Computed values

At the DFT-HSE06 level, Hf on Al's site next to Sc on Al's site in wurtzite AlN [P63mc] (charge 0, spin 1/2, about C1 symmetry, nucleus: Al with 4 N at 1.88 to 1.89 Å, 5.32 Å from the atom with the most spin) (remark: the isotropic part lacks core polarization) shows an a_iso(²⁷Al) of 18.1 MHz and a b(²⁷Al) = (A_∥ − A_iso)/2 of 0.85 MHz.